Simulation summary

Formula & Space group & Theory & Result \\
\hline
NiPt(213) slab & I4$_{1}$/amd & r2SCAN & surface energy 1.90 J/m² \\
Ga$_{2}$Ni$_{2}$O$_{5}$ & C2 & r2SCAN+U & crystal density 6.28 g/cm3; energy relative to competing phases 23 meV/atom \\